Calculated properties

HSE12s predicts that orthorhombic Fe₅Co₆Si(001) surface (space group Immm) (11.8 Å film) has a calculated energy band gap of 0.00 eV.